First-principles data

With r²SCAN, we obtain for the (010) surface of TiPd (space group P21/m) (11.3 Å film) a work function of 4.17 eV.
Calculations on a neutral missing P atom (site 4 of 4) in triclinic Ga3AlN2P2 (space group #1) (32 atoms/cell) with r²SCAN yield a mean outward shift of the defect site's first shell of neighbours of -0.190 Å and a largest shift of a host atom of 0.300 Å.
With HSE06, we obtain for a (0001)-oriented slab of Ru4Co (t_film ≈ 11 Å, surface ∥ parent {111}_cubic, outermost Ru → Ir) a density of states within about 0.2 eV of the Fermi level of 0.591 states/eV per atom, a spin polarisation near the Fermi level of -1.00 % and a largest spin moment on one atom of 2.142 μB.
Calculations on Sc4GeS3 (space group I4/mmm) with SevenNet-0 (machine-learned potential) yield a formation energy of -1.64 eV per atom.
Calculations on a neutral missing Ir atom (site 1 of 2) in hexagonal VMoIr6 (space group #187) (vs. pure elements, 24 atoms/cell) with LDA (remark: doubtful: it includes the strain energy of another functional's geometry) yield a formation energy of 3.71 eV.
Calculations on cubic BaSrUNiO6 (space group #216) with PBEsol+SOC (remark: doubtful: the cell and its end members may not have kept one structure) yield an energy of mixing from Ba2UNiO6 and Sr2UNiO6 in the Fm-3m structure of -32.86 meV/atom.
Calculations on tetragonal Gd2CoAl4Ge2 (space group #139) with vdW-DF2 yield a density of states within about 0.2 eV of the Fermi level of 0.391 states/eV per atom, a spin polarisation near the Fermi level of -35.62 % and a largest spin moment on one atom of 6.760 μB.
With r²SCAN, we obtain for the (100) surface of tetragonal YNbAsO (space group #129) (7.9 Å thin film) a work function of 3.79 eV.